r²SCAN predicts that Pd8LuLa3Cd4 (space group No. 166) has a cell volume per atom of 21.3 Å³ per atom. r2SCAN+rVV10 predicts that GaNCl (space group C2/m) (remark: doubtful) has a harmonic average of the effective mass of holes over crystal directions of 1.090 m_0. PET-OMat-S (machine-learned potential) gives In2FeS4 (space group No. 82) an isotropic shear modulus μ (Hill approximation) of 15.89 GPa, a Hill Young's modulus E_H of 41.01 GPa, an elastic stiffness constant C11 of 42.55 GPa, an elastic stiffness constant C12 of 28.12 GPa, an elastic stiffness constant C13 of 25.82 GPa and an elastic stiffness constant C33 of 49.27 GPa. DFT-LDA predicts that FeCo3N (space group Pm-3m) (+2.4% uniaxial strain along [110]) has a DOS near E_F (about ±0.2 eV) of 0.878 states/eV per atom, a spin polarization around the Fermi energy of -63.23 %, a maximum atom-resolved spin moment of 2.928 μ_B, a magnetocrystalline anisotropy energy E_MCA (positive favors an easy axis) of 0.010 meV per atom, a MAE per unit volume (positive for easy-axis anisotropy) of 0.161 MJ/m³ and an element-resolved orbital moment for the most magnetic element of 0.108 μ_B.